Calculated properties

r2SCAN+rVV10, averaged at 300 K gives La3InTe6 [Cmc21] a mean hole effective mass m_h* of 0.55 m₀.
r2SCAN+rVV10, averaged at 300 K predicts that beta-HfMo2O8 [C2/c] has a mean hole effective mass m_h* of 3.49 m₀.